First-principles data

According to GGA-PBEsol, tetragonal Ta3Ti3C4N2 (P4mm, tetragonal) has a ΔE_f of -1.09 eV/atom.

According to PET-OMat-S (machine-learned potential), tetragonal ZnFe6Si (P4/mmm, tetragonal) (remark: doubtful: it relaxed to a cell whose proportions differ from the given one's by over 8%) has a ΔE_f of -0.11 eV/atom.

According to PET-OMat-S (machine-learned potential), monoclinic Ga3InP2Sb2 (C2, monoclinic) has a ΔE_f of -0.21 eV/atom.

According to LDA, orthorhombic Ga3Au6Nb2Ta (Cmmm, orthorhombic) (remark: doubtful: it includes the strain energy of another functional's geometry) has a ΔE_f of -0.13 eV/atom.

At the GGA-PBEsol level, cubic NiIrScY (F-43m, cubic) shows a ΔE_f of -0.64 eV/atom.

According to GGA-PBEsol, monoclinic ZnHgCdMgS4 (Pm, monoclinic) has a ΔE_f of -0.76 eV/atom.

At the PET-OMat-S (machine-learned potential) level, orthorhombic Ir3CoTi4La2 (Amm2, orthorhombic) shows a ΔE_f of -0.66 eV/atom.

At the r²SCAN level, ZnHgTe2 (P3m1) shows a ΔE_f of -0.35 eV/atom.

At the PET-OMAD-S (machine-learned potential) level, hexagonal Al3ZnZr2 (P6_3/mmc, hexagonal) shows a ΔE_f of -0.52 eV/atom.

According to r²SCAN+SOC, cubic SnIrRuMg (F-43m, cubic) has a ΔE_f of -0.30 eV/atom.

At the LDA level, monoclinic Cd2BeSTe2 (Cm, monoclinic) shows a ΔE_f of -0.49 eV/atom.

According to HSE06, orthorhombic AlMoO4 (Cmmm, orthorhombic) has a ΔE_f of -2.36 eV/atom.

According to r²SCAN, tetragonal Cs2GeCl4Br2 (I4/mmm, tetragonal) has a ΔE_f of -1.58 eV/atom.

At the PET-OMat-S+D3(BJ) (machine-learned potential) level, trigonal ScCsS2 (P-3m1, trigonal) shows a ΔE_f of -1.81 eV/atom.

According to GGA-PBEsol, orthorhombic SnZnCdO4 (Imma, orthorhombic) has a ΔE_f of -1.43 eV/atom.

At the PET-MAD-S 1.6 (machine-learned potential) level, tetragonal AlZn2AgSe4 (I-42m, tetragonal) shows a ΔE_f of -0.80 eV/atom.